DFT results

With r²SCAN with HSE06's shift, we obtain for amorphous As0.5Te0.39Se0.11 (remark: a learned potential made the glass) an index of refraction (n) for 1550 nm light of 3.822.
Calculations on amorphous Te0.67Si0.33 with r²SCAN with HSE06's shift (remark: a learned potential made the glass) yield an index of refraction (n) for 1550 nm light of 2.893.
With r²SCAN with HSE06's shift, we obtain for amorphous Sb25Sn15Ag10Se50 (remark: a learned potential made the glass) an index of refraction (n) for 1550 nm light of 3.936.
Calculations on amorphous As30Sb8Te42Se20 with r²SCAN with HSE06's shift (remark: a learned potential made the glass) yield an index of refraction (n) for 1550 nm light of 3.879.
Calculations on amorphous Te0.68In0.2As0.12 with r²SCAN with HSE06's shift (remark: a learned potential made the glass) yield an index of refraction (n) for 1550 nm light of 4.104.
Calculations on amorphous Te0.49Ge0.33S0.18 with r²SCAN with HSE06's shift (remark: a learned potential made the glass) yield an index of refraction (n) for 1550 nm light of 3.754.
With r²SCAN with HSE06's shift, we obtain for amorphous Se-Ge-Te (10 at.% Ge and 10 at.% Te, balance Se) (remark: a learned potential made the glass) an index of refraction (n) for 1550 nm light of 2.789.
With r²SCAN with HSE06's shift, we obtain for amorphous As19Se37S31Te13 (remark: a learned potential made the glass) an index of refraction (n) for 1550 nm light of 3.038.
Calculations on amorphous Te0.57Ge0.31Se0.12 with r²SCAN with HSE06's shift (remark: a learned potential made the glass) yield an index of refraction (n) for 1550 nm light of 3.980.
Calculations on amorphous As-Te-Sb-Sn (30 at.% Te, 10 at.% Sb and 10 at.% Sn, balance As) with r²SCAN with HSE06's shift (remark: a learned potential made the glass) yield an index of refraction (n) for 1550 nm light of 4.922.
Calculations on amorphous Te0.8Ge0.11Sn0.09 with r²SCAN with HSE06's shift (remark: a learned potential made the glass) yield an index of refraction (n) for 1550 nm light of 4.834.
Calculations on amorphous S0.49Ge0.3Te0.21 with r²SCAN with HSE06's shift (remark: a learned potential made the glass) yield an index of refraction (n) for 1550 nm light of 2.476.
Calculations on amorphous Sb0.36S0.31Ge0.22Se0.11 with r²SCAN with HSE06's shift (remark: a learned potential made the glass) yield an index of refraction (n) for 1550 nm light of 3.878.
Calculations on amorphous Ge6Se94 with r²SCAN with HSE06's shift (remark: a learned potential made the glass) yield an index of refraction (n) for 1550 nm light of 2.602.
Calculations on amorphous Ge0.47Se0.3Si0.23 with r²SCAN with HSE06's shift (remark: a learned potential made the glass) yield an index of refraction (n) for 1550 nm light of 3.653.
Calculations on amorphous Te0.61S0.24Ge0.15 with r²SCAN with HSE06's shift (remark: a learned potential made the glass) yield an index of refraction (n) for 1550 nm light of 4.128.